Calculated properties

| Formula | Symmetry | Method | Result |
|---|---|---|---|
| PtRh3La6 | P21/m | DFT-r2SCAN | first-neighbor distance r(La–Rh) 2.77 Å; first-neighbor distance r(La–Pt) 3.01 Å |
| GaCdCl4 | P-1 | r2SCAN+rVV10 | density of states effective mass of holes 8.7 m_0; VB effective density of states at room temperature 6.4e+20 cm^-3; energy separation between the two highest valence bands 1.55 eV |
| Al3Ni2La5 | Cmcm | DFT-r2SCAN | absorption cross section per unit volume of a small sphere in water from 400 to 700 nm 17 μm²/μm³; absorption cross section per unit volume of a small sphere in water from 700 to 1350 nm 4.9 μm²/μm³ |
| Cs3Sb2N3O9F6 | C2/c | r2SCAN shifted to the HSE06 gap | zero-frequency electronic refractive index 1.62; ε∞ 2.64; RI at 589 nm 1.65; birefringence Δn at long wavelengths 0.064; Δn(589 nm) 0.074; V-number 32 |
| CrMn7O16 | P2/m | r2SCAN+U | onset of opposite-spin states below the top of the valence band 0.68 eV; opposite-spin CBM relative to the overall CBM 1.17 eV |
| alpha-PbF2 | Pnma | DFT-r2SCAN | electron DOS mass mde 0.90 m_0; effective DOS Nc (T = 300 K) 2.1e+19 cm^-3; energy difference between the first and second conduction bands 0.38 eV; hole effective mass 2.0 m_0; density of states effective mass of holes 3.0 m_0; VB effective density of states at room temperature 1.3e+20 cm^-3 |
| RaTiAs2O8 | C2/m | DFT-r2SCAN | ΔE_hull 0.0 meV atom⁻¹; cohesive energy 5.16 eV/atom; ρ 4.98 g/cm³; formation enthalpy with spin-orbit coupling -2.271 eV/atom |
| Na6AtBr5 | C2/m | r2SCAN+rVV10 shifted to the HSE06 gap | lowest photon energy with direct absorption coefficient α_dir ≥ 1 μm⁻¹ 4.64 eV; theoretical onset energy in excess of the band gap Eg 0.10 eV; lowest photon energy with direct absorption coefficient α_dir ≥ 10 μm⁻¹ 5.78 eV; linear absorption coefficient (direct transitions, 589 nm) 0.00 per μm; theoretical maximum power conversion efficiency of a 0.5 μm thick solar cell from direct absorption 0.0 % |
| InIr6Sc5 | Immm | DFT-r2SCAN | resistivity–mean free path product along the worst axis 63.9 ×10⁻¹⁶ Ω m² |
| CdNaAsO4 | Pnma | DFT-r2SCAN | theoretical bandgap 2.92 eV |
| FeMnMg14O16 | Pmmm | r2SCAN+U | compression modulus 166 GPa |
| Rh2MgLi3O6 | C2/m | DFT-r2SCAN | first-neighbor distance r(Rh–O) 2.04 Å; first-neighbor distance r(Mg–O) 2.07 Å; first-neighbor distance r(Li–O) 2.09 Å |
| Al5Rh4Co | P4/mmm | DFT-r2SCAN | 11 component of the elastic stiffness tensor in Voigt notation 352 GPa; 12 component of the elastic stiffness tensor in Voigt notation 137 GPa; 13 component of the elastic stiffness tensor in Voigt notation 133 GPa; 33 component of the elastic stiffness tensor in Voigt notation 362 GPa; 44 component of the elastic stiffness tensor in Voigt notation 128 GPa; 66 component of the elastic stiffness tensor in Voigt notation 129 GPa |
| AgSrF5 | C2/c | DFT-r2SCAN | volume per atom 17.4 Å^3/atom |
| Y3CuIn3Ge2 | P-62m | DFT-r2SCAN | ⟨q_Bader⟩(Y) 1.59 e; ⟨q_Bader⟩(Cu) -0.71 e; ⟨q_Bader⟩(In) -0.32 e; ⟨q_Bader⟩(Ge) -1.55 e |
| GaMnY | Pnma | DFT-r2SCAN | ⟨V_Bader⟩(Y) 16.8 Å3; ⟨V_Bader⟩(Mn) 18.6 Å3; ⟨V_Bader⟩(Ga) 26.2 Å3 |